Computed values

hexagonal RhZn3 (P6_3/mmc) by r2SCAN → field gradient Vzz (Rh) -2.47 ×10²¹ V/m², field gradient's asymmetry (Rh) 0.00, field gradient Vzz (Zn) 2.51 ×10²¹ V/m², field gradient's asymmetry (Zn) 0.48, quadrupole coupling size (Zn) 7.40 MHz, highest NQR line (Zn) 2.13 MHz
monoclinic NaOsH2Br8 (C2/m) by HSE06 → calculated band gap 1.44 eV
tetragonal Pd5AgBi (P4/mmm) by r2SCAN → mean interband ε2 from 800 to 2500 nm 34
rhombohedral KSn2(PO4)3 (R-3) by r2SCAN → mean electron mass 0.55 electron masses
rhombohedral Fe3Co8Ga5 (R-3m) by r2SCAN → mean Bader basin volume (Fe) 10.6 Å³, mean Bader basin volume (Co) 11.8 Å³, mean Bader basin volume (Ga) 11.6 Å³
rhombohedral V2PdC (R-3m) by r2SCAN → elastic constant (C11) 400 GPa, elastic constant (C12) 132 GPa, elastic constant (C13) 125 GPa, elastic constant (C33) 410 GPa, elastic constant (C44) 74.6 GPa, elastic constant (C14) 32.3 GPa
monoclinic K2U2ZrSe6 (C2/m) by r2SCAN+rVV10 → states at the Fermi level 0.10 per eV per atom
Ba4Ag2Zn (I4/mmm) by r2SCAN → bulk modulus 20 GPa